First-principles data

When Mg5Zn6 (Cmmm, No. 65) is calculated with DFT-r2SCAN, the volumetric mass density is 4.45 g/cm3, the ΔE vs. competing phases is 39 meV atom⁻¹, the E_coh per atom is 1.68 eV per atom and the total DOS at the Fermi energy is 0.25 per eV per atom.
When the (10-10) surface of PrAuIn (P-62m) is calculated with DFT-r2SCAN, the vacuum work function is 3.17 eV.
We ran MPB, on r2SCAN+rVV10 with the gap of HSE06 on chalcopyrite BeSiAs2 (I-42d, No. 122) and found that its minimum center-to-center spacing of two waveguides at a wavelength of 1550 nm is 1173 nm.
We ran r2SCAN, from the optical spectrum on ScNi2B2C (I4/mmm, No. 139) and found that its plasma frequency of the conduction electrons is 4.56 eV.
When Li4CrCl6F (F-43m) is calculated with r2SCAN+U, the volumetric mass density is 2.03 g/cm3 and the ΔE vs. competing phases is 47 meV atom⁻¹.
We ran DFT-r2SCAN on Sc2GeSe (R-3m, No. 166) (remark: without scattering by electrons; metallic, and in good metals electrons carry most of the heat; the lattice part leaves out scattering by electrons, so may be too high) and found that its electronic thermal conductivity κe at 300 K estimated using the Wiedemann-Franz law is 29.00 W/m·K, its lattice thermal conductivity along the a axis at 300 K from the Boltzmann transport equation with r2SCAN is 14.99 W/m·K, its b-axis lattice thermal conductivity at 300 K from the Boltzmann transport equation with r2SCAN is 14.99 W/m·K, its r2SCAN BTE lattice thermal conductivity along c at 300 K is 13.90 W/m·K, its κL (avg., isotopically pure, 300 K, r2SCAN-BTE) is 16.13 W/m·K and its LTC in the direction of easiest heat flow at 300 K from the phonon Boltzmann equation at the r2SCAN level is 14.99 W/m·K.
We ran r2SCAN+U on GaV2O6 (Cm) and found that its max. atomic moment is 0.73 Bohr magnetons, its magnetisation μ0M is 0.00 T and its FM stabilisation energy against the most favourable competing order is -16 meV per magnetic atom.
When β-SeO2 (Pmc21, No. 26) is calculated with at 0 K, r2SCAN+rVV10, the largest component of the clamped Pockels tensor is 11.39 pm/V, the max. n³r^S is 87.5 pm/V and the n³r^S/ε in the optimum orientation (ε ∥ applied field) is 10.24 pm/V.